Computed values

* LiPdSnY [F4̄3m]: SevenNet-0 (machine-learned potential) (remark: without LO-TO splitting) top zone-centre optical mode 312 1/cm
* AlAsIn₃N₂P [P1], -2% uniaxial deformation along [001]: GGA-PBEsol cell volume per atom 18.7 Å^3/atom